We ran rev-vdW-DF2 on the reaction Ni(CH2CHCH2)(Cp)* → Ni(Cp)* + CH2CHCH2* on Al/Ni-terminated NiAl(110) precovered with 12.8 Al per nm² (A = 0.94 nm²) (remark: DFT didn't follow the whole path) and found that its breaking Ni-C bond distance at the TS is 1.97 Å, its rigid-slab imaginary frequency at the first-order saddle point, given as a positive number is 74 cm^-1, its net atomic Bader charges summed over the adsorbate in the transition state is -0.65 e and its zero-point energy contribution to the forward activation barrier is -0.07 eV.
When the reaction Ni(CH2CHCH2)(CH2CHCH)* → Ni(CH2CHCH2)* + CH2CHCH* on Ni-terminated δ-Ni2Si(100) (axes b < a < c) is calculated with rev-vdW-DF2 (remark: the saddle has no imaginary mode on a rigid slab), the breaking Ni-C bond distance at the TS is 3.27 Å, the net atomic Bader charges summed over the adsorbate in the transition state is -1.11 e and the zero-point energy contribution to the forward activation barrier is 0.02 eV.
We ran rev-vdW-DF2 on the reaction Ni(Cp)* → Ni* + (Cp)* on Si-terminated NiSi2(111) and found that its breaking Ni-C bond distance at the TS is 2.39 Å, its rigid-slab imaginary frequency at the first-order saddle point, given as a positive number is 97 cm^-1, its net atomic Bader charges summed over the adsorbate in the transition state is -0.45 e and its zero-point energy contribution to the forward activation barrier is -0.04 eV.
We ran rev-vdW-DF2 on the reaction NiCp2* → Ni(Cp)* + (Cp)* on Ni/Si-terminated NiSi(111) (remark: the saddle has no imaginary mode on a rigid slab; the saddle is mainly another motion than the bond's breaking) and found that its breaking Ni-C bond distance at the TS is 2.01 Å, its net atomic Bader charges summed over the adsorbate in the transition state is -0.51 e and its zero-point energy contribution to the forward activation barrier is -0.08 eV.
When the reaction Ni(CH2CHCH)(Cp)* → Ni(Cp)* + CH2CHCH* on Ni(111) is calculated with rev-vdW-DF2, the breaking Ni-C bond distance at the TS is 2.56 Å, the rigid-slab imaginary frequency at the first-order saddle point, given as a positive number is 35 cm^-1, the net atomic Bader charges summed over the adsorbate in the transition state is -0.42 e and the zero-point energy contribution to the forward activation barrier is -0.02 eV.